Compound; Space group; Case; Method; Result
CuInTe2; #31; -3% biaxial strain parallel to (001); DFT-PBEsol; "energy relative to the unstrained cell 9.851 meV/atom; mean in-plane stress, positive in tension -1.833 GPa"
AuPd5; C2/m; at 16 GPa; DFT-HSE06; calculated band gap 0.00 eV
TaMn2B4; Immm; -; DFT-PBEsol; volume 8.6 Å³ per atom
Fe3LaO4; #223; -; PBEsol+SOC; magnetic moment 1.15 μB per atom
Co4Ni; #139; -; DFT-r2SCAN; "density 9.083 g/cm³; mean distance to the nearest neighbour 2.473 Å; lattice constant a 2.475 Å; lattice constant c 17.57 Å; mean distance from the Co site to its 12 nearest neighbours 2.478 Å"
Au5GaP; #123; -; PBEsol+SOC; density of states within about 0.2 eV of the Fermi level 0.350 states/eV per atom
AgAuCoPdSn4; #8; -; DFT-r2SCAN; density of states within about 0.2 eV of the Fermi level 0.501 states/eV per atom
CdHg2Te3; #164; -; BLYP; volume 30.4 Å³ per atom
Al7AsSb6; #119; -; PET-OMat-S (machine-learned potential); volume 29.2 Å³ per atom
CoNi3Pt4; #139; -; EAM (force field); "elastic constant C44 89.07 GPa; Poisson's ratio (Hill average) 0.377; longitudinal speed of sound in a polycrystal 4.227 km/s; transverse speed of sound in a polycrystal 1.879 km/s; elastic Debye temperature 270.8 K"
CrLaO4; #88; ferromagnetic; DFT-HSE06; largest spin moment on one atom 0.995 μB
Mg2N4VZr; #10; -; DFT-PBEsol; density of states within about 0.2 eV of the Fermi level 0.379 states/eV per atom
Rb3TcH6; Fm-3m; -; DFT-r2SCAN; "longitudinal speed of sound in a polycrystal 3.550 km/s; transverse speed of sound in a polycrystal 2.054 km/s; elastic Debye temperature 261.1 K"
AsBiLa2; #123; -; HSEsol; calculated band gap 0.00 eV
ordered PuSe0.25S0.75; #221; +1.6% biaxial strain parallel to (001); SCAN+rVV10; magnetic moment 2.90 μB per atom
In3AlP3As; Amm2; -; sX-LDA; calculated band gap 0.99 eV